Calculated properties

Within DFT-r2SCAN, a freestanding NW (wire axis ∥ [10-10], D = 1.02 nm) of Ti (P6_3/mmc) (24 atoms per repeat) is found to have a fraction of bulk bonds broken in the ideal cut (bond cutoff 3.45 Å) of 27 % and a share of atoms with fewer nearest neighbours than in the bulk (ideal cut) of 75 %.